Computed values

Compound	System	Theory	Remark	Distance from Au to As (the nearest As) [Å]	Distance from Au to As (the 2nd to 4th nearest As) [Å]
GaAs	Au on the Ga site, neutral charge state, spin magnetic moment 2 μB	r2SCAN	rough, as its electronic state depends on the k-points	2.47	2.52